Calculations on F-43m AlP(111)A on P-3m1 MgBr2(0001), fit 2 with r²SCAN+rVV10 with HSE06 band edges yield a valence-band offset (film minus the substrate) of 3.30 eV and a conduction-band offset (film minus the substrate) of 0.105 eV.

Calculations on F-43m AlP(110) on R-3m RbNdS2(10-11) with r²SCAN+rVV10 with HSE06 band edges (remark: 4f levels left out) yield a valence-band offset (film minus the substrate) of 0.786 eV and a conduction-band offset (film minus the substrate) of -0.0246 eV.

With r²SCAN+rVV10 with HSE06 band edges, we obtain for P212121 GeF2(101) on R-3 MgTiO3(0001) a valence-band offset (film minus the substrate) of 0.990 eV and a conduction-band offset (film minus the substrate) of 0.865 eV.

With r²SCAN+rVV10 with HSE06 band edges, we obtain for the NaScO₂ (0001) [R3̄m]/ZnO (0001)A [P6₃mc] heterojunction, coincidence cell 2 a valence-band offset (film minus the substrate) of -0.693 eV and a conduction-band offset (film minus the substrate) of 2.57 eV.